Computed values

Fe2Ni3Cu (P4/mmm) by DFT (r2SCAN) → computed band gap 0.00 eV
Ti₄CuBi₂ (C2/c), neutral V_{Bi}, supercell of 28 atoms by DFT (r2SCAN) → mean outward shift of the defect site's first shell of neighbours -0.004 Å, largest shift of a host atom 0.171 Å
AlNbO₄ (C2/c) by DFT (PBEsol) → energy of formation -2.90 eV/atom
SrRuIrSi2 (I-4m2) by r²SCAN+SOC → computed band gap 0.00 eV
Zr₈Au (I4/mmm), (100) face, d_slab = 4.8 Å by hybrid DFT (HSE06) → computed band gap 0.00 eV
Ti₂TaMo₂ (R-3m), (0001) face, d_slab = 4.6 Å by DFT (PBEsol) → work function 3.72 eV
Pd6SiSb2 (P31m) by r²SCAN+rVV10 → density of states within about 0.4 eV of the Fermi level 0.330 states/eV per atom
CaAuZn2, (010) film, about 10 Å thick (on the ordered crystal's own axes), with Mg for the outermost Ca by DFT (r2SCAN) → work function 3.75 eV
NbRu₂Al (Fm-3m) by r²SCAN+SOC → density of states within about 0.4 eV of the Fermi level 0.080 states/eV per atom
ZnHfN₂ (R-3m), (11-20) face, d_slab = 13.2 Å by HSE03 → computed smallest direct gap 2.232 eV
Mg₂Sc₆O (Fm-3m), (111) face, d_slab = 10.4 Å by hybrid DFT (HSE06) → work function 3.94 eV
Ga₂SbS₄ (I4/m), Ge_{Sb}, 1 out of 4 by LAK (remark: doubtful: the average over energy may be far from the value at the Fermi level itself, and can even change the other way) → density of states within about 0.4 eV of the Fermi level 0.322 states/eV per atom
BaMnRuP2 (I-4m2), (100) surface, 7.8 Å film by WC → work function 3.46 eV
Ba₄PtP, (001) film, thickness: approx. 10 Å, indexing: ordered cell, substitution: Rh for outermost Pt by HSEsol → density of states within about 0.2 eV of the Fermi level 0.343 states/eV per atom, spin polarisation near the Fermi level 13.96 %, largest spin moment on one atom 0.022 μB
Sn₅Ge₃Si₄ (Pm), P_{Si} (next to 2 Ge and 2 Si), 1 out of 8 by DFT (PBEsol) → density of states within about 0.4 eV of the Fermi level 0.187 states/eV per atom
Tl2HfSe3 (P21/m), (010) surface, 4.0 Å film by DFT-LDA → ionization energy 5.60 eV
MgYPd2 (P4/mmm) by TASK → density of states within about 0.2 eV of the Fermi level 0.333 states/eV per atom, mean Fermi velocity 8.076 10⁵ m/s
ZnAs₂ (P2₁/c), (001) face, d_slab = 7.8 Å by HSE12 (remark: doubtful: it includes the strain energy of another functional's geometry) → surface energy 0.61 J/m2
Mn₂Cr₃FeO₈ (R-3m), neutral Fe_{Mn}, supercell of 28 atoms by DFT (r2SCAN) → mean outward shift of the defect site's first shell of neighbours -0.052 Å, largest shift of a host atom 0.066 Å
PdAg₄Zn₅ (P4/mmm) by DFT (PBEsol) → energy of formation -0.16 eV/atom
Cu3Au-type Pt₃In by r²SCAN+SOC → density of states within about 0.4 eV of the Fermi level 0.666 states/eV per atom
VWMo2Si8 (Cmm2), (010) surface, 7.8 Å film by MGGAC → work function 4.67 eV
AuInSn (P6₃mc), neutral V_{Sn}, supercell of 24 atoms by TM → density of states within about 0.4 eV of the Fermi level 0.433 states/eV per atom
Co4Ni (I4/m), (110) surface, 3.9 Å film by PBEsol+SOC → net moment 1.59 μB/atom
Ba₂AlSbO₆ (Fm-3m), Zn_{Al}, 1 out of 4 by DFT (PBEsol) → computed widest gap near the Fermi level 1.595 eV, computed gap between filled and empty levels 0.000 eV
Ca₂RuH₆ (Fm-3m), (111) face, d_slab = 4.1 Å by r²SCAN+D3(BJ)-ATM → computed smallest direct gap 3.030 eV
MgHg₂Zn₂Se₅ (I-4m2), (100) face, d_slab = 8.3 Å by r²SCAN+D4 → computed band gap 1.49 eV
HfTiSe₂Te₂ (P3m1), Bi_{Te} (site 2 of 4), 1 out of 12 by r²SCAN+D3(BJ)-ATM → substitution energy 1.36 eV
Y₂Ni₂O₅ (P4₂/m) by r²SCAN0 → volume 11.2 Å³/atom
CoNi₂Cu (P4/mmm), (110) face, d_slab = 3.5 Å by HSE12s (remark: doubtful: it includes the strain energy of another functional's geometry) → surface energy 1.04 J/m2
SrPd₂ZnAl (I-4m2) by PET-OMat-S (machine-learned potential) → energy of formation -0.63 eV/atom
RhCoZnAl (F-43m), (110) surface, 4.1 Å film by HSE12s → computed band gap 0.00 eV